Calculated properties

HSE06@PBE predicts that zinc-blende ZnS (+2.4% biaxial strain in the (001) plane) has a calculated band gap of 2.93 eV. Measurements on unstrained ZnS (β, F-43m) find a band gap of 3.6 eV (0 K).
DFT-HSE06 predicts that chalcopyrite copper indium diselenide (space group I4̄2d) has a calculated band gap of 0.77 eV. Experimentally, it has a band gap of 1.02 eV (chalcopyrite, approximate).
LDA+U predicts that rhombohedral bismuth ferrite (space group R3c) has a calculated band gap of 2.21 eV.
PBE0@PBE gives ferroelectric sodium nitrite a calculated band gap of 5.20 eV. In experiments on NaNO2 (Imm2), the optical gap is 3.14 eV (293 K).